DFT results

r2SCAN on r2SCAN+rVV10 geometries predicts that a Cl atom (bonded to Al) of intact adsorbed AlCl3 on pristine Al(111) (adsorbate coverage of 0.91 per nm²) has a Bader atomic charge q(Cl) in the electronic ground state of -0.81 e.
ωB97M-V/SMD//B3LYP-D4 predicts that the first intermediate in the aqueous cleavage of the Si-N bond of SiF3-N(SiH3)2 (a cluster model of silicon nitride) by water (helped by ethylenediamine) (3 further explicit waters, etchant at 1 mol/L, associative path; at this point: adduct) has a Wiberg bond order (WBO) of the silicon–nitrogen bond to the leaving group of 0.74, a central Si atomic charge (IAO) of 1.98 e, an IAO-derived partial atomic charge on the N being displaced of -1.34 e and a WBI(Si–O, new bond) of 0.45.
LAK ΔSCF on r2SCAN geometries predicts that a Zn atom (neighbours O at 1.82, 1.91, 1.99 and 2.25 Å; nearest metal Zn at 2.88 Å; 2.77 Å from the defect) at interstitial H (charge +1; as a hydroxyl; nearest metals Zn at 2.6 Å, In at 2.7 Å, Zn at 2.8 Å, In at 2.9 Å and In at 3.2 Å) in amorphous In-Zn-O with In:Zn = 5:1 (remark: not checked against measurements; a learned potential made the glass; without the cell's charged background, about 0.2 eV higher per unit of positive charge) has a core-electron binding energy shift ΔCEBE of Zn 2p from the Zn mean in the defect-free film of 0.58 eV.
r2SCAN+rVV10 gives La–Si co-doped polar o-phase HfO2 (Pca2_1) with La on 6.25% and Si on 3.12% of cation sites, compensated by vacancies on 1.56% of O sites (no applied stress, one SQS realization with cell contents Hf29La2SiO63) (remark: not checked against measurements; a more distorted form of the stress-free polar phase is lower) a unit-cell parameter a of 5.268 Å, a cell parameter b of 5.061 Å and a c-axis lattice constant of 5.087 Å.
ωB97M-V//r2SCAN+rVV10 predicts that the reaction Zr* + 4 F* + 3 SiCl4(g) → Zr vacancy + ZrFCl3(g) + 3 SiFCl3(g) at a top Zr atom (originally bonded to 6 F) on β-ZrF4(100) (1.54 nm² cell) (remark: r2SCAN+rVV10 missed its lab check on which materials etch) has an energy change of the overall reaction per etched atom of 2.58 eV.
r2SCAN with a full core hole gives an O atom (of a hydroxyl; neighbours Ga at 1.92 Å (which has 4 O), Zn at 2.04 Å (4 O), In at 2.47 Å (6 O); H at 1.002 Å; 1.0 Å from the defect) at interstitial H (charge +1; as a hydroxyl; nearest metals Zn at 2.2 Å, Ga at 2.4 Å, In at 2.5 Å, In at 2.8 Å and In at 2.9 Å) in amorphous multicomponent oxide with In, Ga and Zn cations in a mole ratio of 5:1:3 (1 eV broadening, energies calibrated against the measured ZnO peak) (remark: not checked against measurements; a learned potential made the glass) a σ_abs at the only O K-edge peak of 1.64 Mb.
r2SCAN+rVV10 gives InCl3 adsorbed on the clean, buckled-dimer Si(100)-p(2×2) surface (coverage 0.85 × 10¹⁴ cm⁻², molecular state) (remark: partly dissociated, with a bond stretched by over 18%; at best metastable, as a reacted form is lower in r2SCAN+rVV10) a d_min(In_ads-Si_surf) of 2.79 Å, a d_min(Cl_ads-Si_surf) of 2.14 Å and a largest In-Cl bond length change, adsorbed minus free molecule of 0.597 Å.
r2SCAN+rVV10//rev-vdW-DF2 predicts that the reaction Sc(CH3)Cp2* → ScCp2* + CH3* on Al/Sc-terminated Al3Sc(111) (remark: this method puts whole depositions too far uphill) has a reaction energy with each species adsorbed separately of -0.26 eV.
optB88-vdW//r2SCAN+rVV10 gives MoF6 adsorbed on a full inhibitor layer of acetic acid (bound by AcOH → C2H3O2* + ½ H2; 7.4 per nm²) on bare W(110) surface (1.48 nm² surface unit cell) (remark: not checked against measurements; the adsorbed precursor is ionized, so this holds only at about one per cell) an adsorption energy for molecular (undissociated) adsorption, negative if favourable of -1.64 eV.
B3LYP-D4/C-PCM predicts that the fourth intermediate in the aqueous oxidation of the Ga-As bond of GaCl2(H2O)-AsH2 (a cluster model of GaAs) by Br2 (3 further explicit waters, etchant at 1 mol/L, multistep oxidation; at this point: with the bond whole and a new group other than water on the metal after the oxidant has split) has a r(Ga–As_leaving) of 2.560 Å, a new Ga–Br bond length of 2.601 Å and an entering group–reaction centre–leaving group bond angle of 73 degrees.
r2SCAN + T-matrix and Boltzmann transport predicts that a C-on-Ge substitution in zinc-blende GeSi (No. 216) (ordered model, charge q = 0, n_def = 1×10²⁰ cm⁻³) (remark: this method missed its lab check; the real, disordered material conducts heat much less well) has a phonon thermal conductivity at 200 K of 106 W m-1 K-1, a phonon thermal conductivity at 400 K of 58.8 W m-1 K-1 and a phonon thermal conductivity at 600 K of 41.9 W m-1 K-1.
r2SCAN + T-matrix and Boltzmann transport gives interstitial H in c-BN (net charge -1 per defect, number density 1 x 10^20/cm^3, scattering by free charge carriers excluded) (remark: this method missed its lab check on dopants that give free carriers; the defect's scattering is probably a little low) a LTC at 300 K with a 20 nm boundary MFP of 55.8 W m-1 K-1, a LTC at 300 K with a 100 nm boundary MFP of 134 W m-1 K-1 and a LTC at 300 K with a 1000 nm boundary MFP of 250 W m-1 K-1.
transition-state theory on r2SCAN+rVV10 with PBEsol's prefactor gives a Ru monomer on Mo(100) (remark: this method missed its lab check on barriers; the slab's magnetism may be an artefact) a per-path rate constant for hopping in the direction with the second-lowest barrier at 25 °C of 9.1e-11 s⁻¹, a per-path rate constant for hopping in the direction with the second-lowest barrier at 100 °C of 2.8e-06 s⁻¹, a per-path rate constant for hopping in the direction with the second-lowest barrier at 250 °C of 0.36 s⁻¹ and a per-path rate constant for hopping in the direction with the second-lowest barrier at 400 °C of 250 s⁻¹.
transition-state theory on HSE06-D3(BJ)//r2SCAN+rVV10 gives the reaction O-H* + RuCpEt(CO)2 → O-Ru(C5H5)(CO)2* + C2H6 (RuCpEt(CO)2 = dicarbonyl(cyclopentadienyl)(ethyl)ruthenium) on a-TiO2 (4.1 OH/nm²) (surface cell area 1.46 nm², p = 10 Pa) (remark: not checked against measurements; one patch of a glass that a learned potential made) an E_a for desorption of the gaseous product (Arrhenius, 250 °C) of 0.26 eV and a common logarithm of k_des in s⁻¹ for the volatile product at 250 °C of 11.8.
r2SCAN+rVV10 predicts that perovskite SrTiO3 with 1 Ce for Ti in 8 formula units (stress-free, space group R3) (remark: not checked against measurements) has a mean bond distance around Sr of 2.697 Å, a minimum first-shell bond length R_min of Sr of 2.502 Å, an effective co-ordination number of strontium of 9.7, a maximum strontium offset with respect to its site in the ideal structure of 0.22 Å, a mean bond distance around Ti of 1.937 Å and a minimum first-shell bond length R_min of Ti of 1.847 Å.
DD-r2SCAN predicts that interstitial C in 4H-SiC (No. 186) (overall spin moment 0 μB when the defect charge is +2, 1 μB when it is +1) (remark: such values missed their lab check) has a structural relaxation energy of the q = +2 state from the atomic positions of the q = +1 state of 0.54 eV, a Huang–Rhys factor S for relaxation in charge state +2 from the geometry of charge state +1 of 8.3, an effective harmonic phonon energy of the q = +2 potential energy curve in the +2/+1 configuration coordinate diagram of 60 meV, a structural relaxation energy of the q = +1 state from the atomic positions of the q = +2 state of 0.52 eV, a Huang–Rhys factor S for relaxation in charge state +1 from the geometry of charge state +2 of 7.7 and an effective harmonic phonon energy of the q = +1 potential energy curve in the +2/+1 configuration coordinate diagram of 62 meV.